DFT results

We ran the RPA on a reaction (on r²SCAN's orbitals, with some energies from r²SCAN+U) on CrMgF5 (space group C2/c) (remark: from its rivals) and found that its RPA-calculated mean Li half-cell voltage on discharge to 1.5 V is 2.47 V.

We ran the RPA on a reaction (on r²SCAN's orbitals, with some energies from r²SCAN+U) on FePO4 (ferric orthophosphate) (space group C2221) (reaction: cathode_Li) (remark: from its rivals) and found that its RPA-calculated mean Li half-cell voltage on discharge to 1.5 V is 2.81 V.